Calculations on a defect pair of substitutional boron on the silicon site and substitutional antimony on the silicon site (B_Si–Sb_Si) in zinc-blende SiGe in F-43m (an ordered alloy, charge 0, Cs symmetry) with RPBE at r2SCAN's lattice yield a mean distance from B to 4 Ge neighbours (for the defect's B, 64-site cell, one k-point) of 2.135 Å.